* Bi2Sb2SSe5 (Pm): PBE+D3 (remark: doubtful: it includes the strain energy of another functional's geometry) E_form -0.35 eV per atom
* ordered Si0.625Ge0.375 (No. 215), substitutional nitrogen on the silicon site (N_Si) (next to 3 Ge and 1 Si), 1 in 20: PET-OMAD-S (machine-learned potential) substitutional energy 1.31 eV
* ordered Sc0.25Al0.75N (No. 221): r2SCAN meta-GGA ScN–AlN mixing energy (Fm-3m endmembers as reference) 192.8 meV atom⁻¹
* Hf2IrAgSn2 (R3m), neutral Ir-on-Hf antisite (10-fold site), 24-atom cell: DFT-LDA (remark: doubtful: the moment doesn't fit the electron count, so bands are partly filled on this k-mesh) total spin magnetic moment of the cell 0.548 μB, maximum spin magnetic moment on a single atom 0.212 μB